Calculated properties

r2SCAN+D3(BJ) run on C6H8N8Se8 [C2/m, monoclinic], at 3 GPa finished: computed band gap = 0.00 eV
MACE-MPA-0 (machine-learned potential) run on Pb5Se5Te [C2/m, monoclinic] (remark: without LO-TO splitting) finished: highest zone-center phonon = 116 cm-1